DFT results

monoclinic hafnium dioxide, calcium–copper defect pair (Ca_Hf–Cu_i), charge +2, spin 1/2, about C1 symmetry, nucleus: O with 2 Hf at 2.07 to 2.10 Å, 1 O at 2.30 Å and 1 Ca at 2.37 Å, with the most spin by DD-PBE0 on HSE06 geometries -> isotropic ¹⁷O hyperfine coupling a -55.5 MHz, axial ¹⁷O hyperfine coupling b (A∥ = a + 2b) -84.0 MHz, quadrupole coupling eQVzz/h of ¹⁷O -9.25 MHz, net spin on the atom (in its Voronoi cell) 0.533 electrons